{"formula": "substitutional Ru replacing one Si atom in the outermost plane of the Si-terminated C49-TiSi2(021) surface", "case": "a < c < b axis convention, Ru leaves the site on relaxation", "xc": "rev-vdW-DF2", "remark": "the real surface would probably be partly covered by its own adatoms", "height of Ru above the clean surface's top atoms [Å]": 0.07, "displacement of Ru from the lattice site [Å]": 0.86, "distance from Ru to the nearest Ti [Å]": 2.43, "distance from Ru to the nearest Si [Å]": 2.45, "Bader charge of Ru [e]": -0.75, "largest displacement of a host atom [Å]": 0.19}